{"formula": "cubic potassium antimonide (110) surface", "case": "outermost layer K3Sb, subsurface K3Sb, from the bulk band edges", "lab value": "K3Sb (cubic, Fm-3m): electron affinity 0.9 eV (p-type photocathode)", "xc": "HSE", "E_vac − E_CBM [eV]": 1.76}
{"formula": "weberite-type La3TaO7 (001) surface", "case": "outermost layer 2 O, subsurface LaTa, from the bulk band edges", "xc": "HSE", "E_vac − E_CBM [eV]": 1.44}
{"formula": "MgNi4O8 (01-12) surface", "sg": "R-3m", "case": "outermost layer 2 O, subsurface MgNi2, from the bulk band edges", "xc": "r2SCAN+U", "E_vac − E_CBM [eV]": 6.08}
{"formula": "Ba3MgGeN4 (100) surface", "sg": "Pnna", "case": "outermost layer 2 Ba, subsurface 2 N and 2 N, from the bulk band edges", "xc": "r²SCAN", "remark": "The ionisation energy lies outside the usual range, so it may be wrong", "E_vac − E_CBM [eV]": -0.46}
{"formula": "ordered Ba0.5Sr0.5TiO3 (101) surface", "sg": "P4/mmm", "case": "outermost layer a half-occupied layer of BaO, subsurface TiO2, from the bulk band edges", "xc": "HSE", "E_vac − E_CBM [eV]": 3.10}
{"formula": "AgMg2InS4", "sg": "I-42m", "case": "(101) surface, ending in half a plane of Ag over S, from the bulk band edges", "xc": "HSE", "E_vac − E_CBM [eV]": 3.89}
{"formula": "Sr5Nb4O15 (0001) surface", "sg": "P-3c1", "case": "outermost layer Sr, subsurface 3 O, from the bulk band edges", "xc": "HSE", "E_vac − E_CBM [eV]": 1.98}
{"formula": "K2Mg(CO3)2·4H2O (100) surface", "sg": "P21/c", "case": "outermost layer H, subsurface O, from the bulk band edges", "xc": "HSE", "E_vac − E_CBM [eV]": -0.09}